Simulation summary

compound & system & functional & remark & result \\
\hline
polar dissociation of an isolated Fe(CO)$_{5}$ molecule to Fe(CO)$_{4}$⁻ and CO⁺ by electron impact & - & CCSD(T)//ωB97X-D3(BJ) & not checked against measurements; some of this molecule's thresholds have a large triples correction; spin-contaminated & thermodynamic threshold energy at 0 K 13.49 eV \\
complex of one Hf-site Al dopant and one O vacancy at the (011)-oriented head-to-tail 90° domain wall of polar orthorhombic HfO$_{2}$ (Pca21) & a twin that exchanges b and c, by the operation (a,c,b), charge +1, defect at (0.5, 0, 0.5) and (0.25, -0.25, 0.75) of the non-polar parent's cell, 3-fold O site, one defect per 74 Å² of wall, wall moving with oxygen staying in its cation tetrahedron & LDA on r2SCAN+rVV10 geometries & not checked against measurements & clean-wall barrier for an equal wall area 0.088 eV \\
gaseous Hf(NMe2)3(NSi2H6) & name: tris(dimethylamido)(disilylamido)hafnium & binary-encounter-Bethe (BEB) theory on Hartree-Fock orbitals with an ωB97M-V threshold & not checked against measurements & total electron ionization cross section at 8 eV 0.00830 Å²; total electron ionization cross section at 10 eV 0.569 Å²; total electron ionization cross section at 12 eV 1.68 Å²; total electron ionization cross section at 15 eV 4.87 Å²; total electron ionization cross section at 20 eV 12.7 Å²; total electron ionization cross section at 30 eV 24.7 Å² \\
wurtzite gallium nitride & gold at the gallium position (AuGa), charge 0, spin 1, about Cs symmetry, nucleus: Ga with 4 N at 1.94 to 1.95 Å, 3.23 Å from the atom with the most spin & PBEsol on HSE06 geometries & the ground state is unsure & ⁶⁹Ga quadrupolar coupling constant C$_{Q}$ 5.84 MHz; Voronoi spin population of the atom 0.004 electrons \\
OH-terminated m-HfO$_{2}$($\bar{1}$11) (terminal OH: 2.3 nm⁻², bridging OH: 2.3 nm⁻²) & C atom (in C6H15HfN2; bonded to 3 H and N; one of 2 alike) of the adsorbed product of the step O-Hf(NEtMe)3* → O-Hf(NEtMe)(NMeCHMe)* + HNEtMe (earlier: Hf(NEtMe)4 binds at O-H and loses NEtMe as HNEtMe), coverage 0.76 per nm² & PBEsol ΔSCF on r2SCAN+rVV10 geometries & not checked against measurements; the product may have lower forms & core-level C 1s binding-energy shift relative to C bonded to 3 H and N in gaseous Hf(NEtMe)4, a mean over 4 such atoms -0.27 eV \\
clean wurtzite ZnO(10$\bar{1}$0) & S atom (in C2H5S; bonded to C, and to Zn of the surface; accepting an H bond from O) of reacted EtSH (split into C2H5S (on Zn) and H (on O)), coverage 0.75 per nm² & r2SCAN ΔSCF on r2SCAN+rVV10 geometries & its lab check passed, but had no case like this; other products may be lower & E$_{B}$(S 2p3/2) (adsorbate-free surface E$_{vac}$ = 0, calibrated to one experimental line) 166.65 eV \\
the aqueous oxidation of the Si-Si bond of Si(SiH3)2(OH)-SiH3 (a cluster model of silicon) by H2O2 & 4 further explicit waters, etchant at 1 mol/L, multistep oxidation & LC-ωPBE-D3(BJ)/SMD//B3LYP-D4 & this method missed its lab check & Gibbs free energy of activation ΔG‡ at 25 °C for the greatest climb from the reactants or any previously reached minimum 106.0 kJ/mol; log10 of the reaction rate per bond in 1/s from the Eyring equation at 25 °C with 1 M etchant -5.8 \\
Mg single atom on defective free-standing 1H-MoSe$_{2}$ monolayer with a four-atom vacancy (1 Mo + 3 neighbouring Se) cut from the upper side & where it lands from above & r2SCAN+rVV10 & - & Q$_{B}$(Mg) 1.57 e; Hirshfeld-partitioned spin magnetization on Mg 0.00 μB; net magnetic moment (spin) 0.0 μB; closest Mg–Se distance 2.51 Å; closest Mg–Mo distance 2.92 Å \\
baddeleyite (zirconia) & chlorine–hydrogen defect pair ($\mathrm{Cl_{O}}$–$\mathrm{H_{i}}$), charge -1, spin 1/2, on the O site with 3 Zr at a mean 2.09 Å, about C1 symmetry, nucleus: Zr with 7 O at 2.05 to 2.28 Å, 3.17 Å from the atom with the most spin & DFT-HSE06 & not checked against measurements & e²qQ/h (⁹¹Zr) -8.91 MHz; nuclear quadrupole coupling asymmetry η 0.32 \\
α-quartz silica & sulfur–zirconium defect pair (SO–ZrSi), in its lowest form at each charge & DD-r2SCAN & the supercell may bias an open shell's anisotropy; not checked against measurements & change in formation energy per unit tensile biaxial strain in the (001) plane for charge state +1 with the Fermi level at the valence band maximum -115 meV/%; minimum ∂E$_{form}$/∂ε over orientations, uniaxial tension along [100] with lateral relaxation, charge state +1, Fermi level at E$_{v}$ -109 meV/%; upper limit over orientations of the formation energy vs. tensile strain slope, uniaxial stress along [100], charge +1, Fermi energy at the valence band edge 48 meV/% \\
V_In defect in the vicinity of the interface between Al$_{2}$O$_{3}$ and the As-terminated (001) surface of In$_{0.5}$Ga$_{0.5}$As & 5.4 Å into the In0.5Ga0.5As from interface 2, the lower As-terminated (001) face of In0.5Ga0.5As against Al2O3, at a site bonded to 4 As & DFT-HSE06 & one site in one model; a metastable level; the defect moves or rebonds away from this site; this method missed its lab check & +1/0 CTL referenced to the VBM of amorphous Al$_{2}$O$_{3}$ 4.07 eV; energy from the +1/0 transition level up to the amorphous Al$_{2}$O$_{3}$ CBM 1.36 eV \\
bare (100) face of TiN & Cl atom (bonded to Ti of the surface; one of 2 alike) of reacted WCl6 (split into Cl4W (on N and Ti) and 2 × Cl (on Ti)), coverage 0.86 per nm² & RPBE ΔSCF on r2SCAN+rVV10 geometries & its lab check passed, but had no case like this; other products may be lower & Cl 2p3/2 binding energy (referenced to the Fermi level, calibrated to one measured line) 197.82 eV \\
amorphous In-Zn-O with In:Zn = 5:1 & O atom (bonded to 3 In; to 4 In without the defect; 2.33 Å from the defect) at an O vacancy (charge +2; the missing O was bonded to 4 In; nearest metals In at 2.2 Å, In at 2.2 Å, In at 2.4 Å, In at 2.4 Å and In at 3.0 Å) & DFT-r2SCAN & such values missed their lab check; a learned potential made the glass & ¹⁷O quadrupolar coupling constant C_Q 2.88 MHz; asymmetry parameter of the nuclear quadrupole interaction 0.45 \\
Zn diffusion along the coincidence-site-lattice interface between Rh(111) and Al-terminated α-Al$_{2}$O$_{3}$(0001) & matched at 3:1 surface cells, rotated by 30°, Al2O3 strained by -2.2% and -2.2% & DFT-r2SCAN & this method missed its lab check; an idealized interface; the cell's two interfaces act on each other across the thin layer & substitutional Zn energy relative to the most stable Zn site there 0.00 eV; energy difference between the substitutional Zn–vacancy pair on Rh sites and the most stable state of Zn there 0.51 eV \\
clean β-Si$_{3}$N$_{4}$(0001) slab & band of the rock of CH3 bonded to N (mixed with the rock of CH3 bonded to C; the 3rd highest in wavenumber of 3 such; 2 modes per cell) at the reacting site after the step Hf(NEtMe)4 → Hf(NEtMe)3* + NEtMe*, 1.5 nm² cell & r2SCAN+rVV10 & the product may have lower forms & relative contribution of the named vibration to the band 37 % \\
Al(hfac)(CH3)2 adsorbed on Al/Cu-terminated θ-CuAl2(101) & hfac: hexafluoroacetylacetonate & detailed balance with unit sticking on optB88-vdW//rev-vdW-DF2 & the same calculation in rev-vdW-DF2 missed its lab check on binding energies; some starts fell apart, so it may be short-lived & base-10 logarithm of the desorption rate constant in s⁻¹ at 200 °C -0.6; base-10 logarithm of the desorption rate constant in s⁻¹ at 300 °C 3.0; base-10 logarithm of the desorption rate constant in s⁻¹ at 400 °C 5.5 \\